When the P63mc phase of AlN incorporating 3.0×10²¹ Se atoms per cm³ in place of 6.25% of its N atoms (non-SOC calculation, ordered array of neutral impurities, host at its undoped r2SCAN lattice constants) is calculated with r2SCAN (remark: not checked against measurements; the structure may be peculiar to so small a cell), the theoretical mean position of the minority-spin Se p level in the band gap with respect to the valence band top is 0.070 eV, the theoretical bottom of the minority-spin Se p level in the gap above the valence band edge is -0.49 eV, the theoretical E_top(Se p, minority spin, in gap) − E_VBM is 0.55 eV, the fractional occupation of the minority-spin Se p level within the gap is 100 % and the minority-spin Se p gap-level weight on Se is 33 %.